Simulation summary

aqueous [Ce(C10H13N2O8)(H2O)2] complex, dodecahedral, doublet, ligand bound by 2 amine N and 4 carboxyl O, protonated at carboxyl O; ligand, in any protonation state: ethylenediaminetetraacetate by B3LYP-D4/C-PCM with 12 explicit outer waters => mean bond length from Ce to the ligand's carboxyl O 2.452 Å, mean bond length from Ce to the ligand's amine N 2.786 Å, mean bond length from Ce to water 2.602 Å, number of hydrogen bonds donated to the outer waters 5, number of hydrogen bonds accepted from the outer waters 8
[Ce(C2O4)2(H2O)4]⁻ in aqueous solution, dodecahedral, doublet, ligand bound by 4 carboxyl O; ligand, in any protonation state: oxalate by B3LYP-D4/C-PCM with 12 explicit outer waters => mean bond length from Ce to the ligand's carboxyl O 2.491 Å, mean bond length from Ce to water 2.624 Å, number of hydrogen bonds donated to the outer waters 7, number of hydrogen bonds accepted from the outer waters 10